First-principles data

Within DFT (r2SCAN), ScWB₄ (space group #71) is found to have a volume of 9.1 Å³/atom.

Within DFT (r2SCAN), TiNb7B8S8 (space group P3m1) is found to have a volume of 14.1 Å³/atom.

Within DFT (r2SCAN), YAl2 (space group Fd-3m) is found to have a volume of 20.2 Å³/atom.

SrBe₂Si₂O₇ (space group #31) was studied in DFT (r2SCAN), where its volume equals 10.7 Å³/atom.